Calculated properties

* MgPdV2O6 in P1: r2SCAN+U formation energy per atom -2.16 eV atom⁻¹
* Hf2Ti3Co8In3 in Pm-3m, double counting: fixed, bands: r2scan, kelvin: 600: r2SCAN+DMFT at 600 K with a fixed double counting percentage of magnetic-ion-derived states at the poorer edge of the DMFT gap Eg, reported as 0 if Eg is zero or set by a wide band 0.00 %
* Sr1 Te4 Y2 in C2/m: r2SCAN+rVV10 calculated energy gap 1.29 eV
* Bi4 O5 S1 in C2/m: r2SCAN+rVV10 density ρ 8.98 g cm⁻³, energy relative to the most stable decomposition products 37 meV atom⁻¹, cohesive energy (E_coh) 3.94 eV atom⁻¹
* Bi1 Ni2 O6 Ti1 in C2: r2SCAN+U+rVV10 formation energy per atom -1.72 eV atom⁻¹
* KCr2OF5 in P4/mmm: r2SCAN+U magnetization M 0.00 μB/atom
* La1 Nb1 S4 in Pnna: r2SCAN+rVV10 cell volume per atom 23.3 Å³/atom
* Cr1 Nb4 S16 Ta18 V1 in Pm: r2SCAN+rVV10 density ρ 9.86 g cm⁻³, cohesive energy (E_coh) 6.73 eV atom⁻¹, N(EF) 0.226 per eV per atom
* Ga3 O6 Y1 in P21/c: r2SCAN+rVV10 cell volume per atom 10.5 Å³/atom
* O2 Zn3 in Cm: DFT-r2SCAN magnetization M 0.00 μB/atom
* Lu1 Ni1 O2 in I41/amd: r2SCAN+U highest magnetic moment on any atom 0.97 μ_B, saturation magnetic polarisation Js 0.00 T, energetic preference for ferromagnetism over the lowest-lying alternative ordering -5 meV per magnetic atom
* Ba1 Se4 W1 in Pnma, (001) surface plane: r2SCAN+rVV10 specific surface energy 0.24 J m⁻²
* CuZn9O10 in P1: r2SCAN+U+rVV10 highest magnetic moment on any atom 0.69 μ_B, energetic preference for ferromagnetism over the lowest-lying alternative ordering -7 meV per magnetic atom
* B2 Fe2 Th1 in Cmmm: DFT-r2SCAN density ρ 9.18 g cm⁻³, energy relative to the most stable decomposition products 150 meV atom⁻¹, cohesive energy (E_coh) 5.72 eV atom⁻¹, N(EF) 0.54 per eV per atom
* Ge1 S2 in I-4: r2SCAN+rVV10 calculated Eg (direct) 2.91 eV
* Ba2 Ca1 Ru1 Sb3 in P1: DFT-r2SCAN cell volume per atom 32.9 Å³/atom
* Co2Rh3 in P-3m1, (0001) surface: DFT-r2SCAN work function 5.04 eV
* S4 Sc3 in Cmmm: DFT-r2SCAN modulus of rigidity 55 GPa, tensile modulus 134 GPa
* Ni3 O12 Si4 in P-1: r2SCAN+U+rVV10 density ρ 3.72 g cm⁻³, energy relative to the most stable decomposition products 31 meV atom⁻¹
* LiScGeS4 in Pnma: r2SCAN+rVV10 density ρ 2.90 g cm⁻³, energy relative to the most stable decomposition products 14 meV atom⁻¹, cohesive energy (E_coh) 4.48 eV atom⁻¹
* LiAt in F-43m: r2SCAN+rVV10 compression modulus 15 GPa
* FePtSi2 in P21/m: DFT-r2SCAN energetic preference for ferromagnetism over the lowest-lying alternative ordering -70 meV per magnetic atom
* Cl6 Ge1 In1 Rb1 in F-43m: DFT-r2SCAN density ρ 3.34 g cm⁻³, energy relative to the most stable decomposition products 150 meV atom⁻¹, cohesive energy (E_coh) 2.96 eV atom⁻¹
* MoSe3 in P2: r2SCAN+rVV10 calculated Eg (direct) 1.15 eV
* orthorhombic SiS2: DFT-r2SCAN magnetization M 0.00 μB/atom
* Mg1 Se5 Si2 in C2221: r2SCAN+rVV10 magnetization M 0.00 μB/atom
* Na9Li4Fe3Zr3Ti5O27 in P1: DFT-r2SCAN compression modulus 104 GPa
* Ca1 Cr1 Si1 in P4/nmm: DFT-r2SCAN density ρ 3.22 g cm⁻³, energy relative to the most stable decomposition products 55 meV atom⁻¹, cohesive energy (E_coh) 3.76 eV atom⁻¹, N(EF) 0.65 per eV per atom
* In1 Si1 Zn3 in I4mm: DFT-r2SCAN density ρ 6.38 g cm⁻³, energy relative to the most stable decomposition products 126 meV atom⁻¹, cohesive energy (E_coh) 2.17 eV atom⁻¹, N(EF) 0.27 per eV per atom
* Nd2 O6 V1 Zr1 in P21/c, (010) surface plane: DFT-r2SCAN specific surface energy 1.41 J m⁻²
* As2 Be2 Mg1 in P-3m1: DFT-r2SCAN density ρ 4.02 g cm⁻³, energy relative to the most stable decomposition products -55 meV atom⁻¹, cohesive energy (E_coh) 3.45 eV atom⁻¹
* Ti15Mo6Al7 in R-3: DFT-PBEsol formation energy per atom -0.28 eV atom⁻¹